Calculated properties

ScCl2Br in C2/m by r2SCAN+D3(BJ) -> formation energy per atom -2.38 eV atom⁻¹
ThPtIn intermetallic in P-62m by r²SCAN -> formation energy per atom -1.09 eV atom⁻¹
PdCu4Zn5 intermetallic in P4/mmm, (110) slab, 4.2 Å thick by HSE (remark: doubtful: the cells may differ in a second way, such as a distortion that only some of them made, so their differences needn't come from the stated change) -> work function φ 4.42 eV
LaPd6Si4 (lanthanum palladium silicide) in P-6m2, point defect Ga_{Si} (9-fold site), 1 of 12 replaced by rev-vdW-DF2 -> DOS within ~0.4 eV of EF 0.433 states/eV per atom
Ti5In3 intermetallic in Cmmm, point defect Sn_{In} (next to 4 In and 8 Ti), 1 of 12 replaced by LDA -> DOS within ~0.4 eV of EF 1.266 states/eV per atom
SnPtSe4 (tin platinum selenide) in C2/m, sheet, 1 monolayer by MS2 -> EA 4.61 eV
FeCo4Ni7 intermetallic in P-1, (001) slab, 12.0 Å thick by r2SCAN+rVV10 (remark: doubtful: it includes the strain energy of another functional's geometry) -> surface energy per unit area 2.61 J/m^2
Mo2CrRuN4 (molybdenum chromium ruthenium nitride) in P3m1, (11-20) slab, 4.2 Å thick by r2SCAN+rVV10 -> surface energy per unit area 2.62 J/m^2